DFT results

With r2SCAN+rVV10, we obtain for a surface N atom (bonded to 3 Al, and to Al of the adsorbate; 0.2 Å above the adsorbate-free surface's top heavy atom; one of 2 alike) beside reacted AlMe2Cl (split into CH3AlCl (on Al and N) and CH3 (on Al)) on clean (10-10)-oriented AlN surface (coverage 1.08 × 10¹⁴ cm⁻²) (remark: other products may be lower) a distance from N to its nearest bonded Al neighbour of 1.88 Å, a longest N–Al bond of 1.97 Å and a N–Al bond length to the adsorbate of 1.96 Å.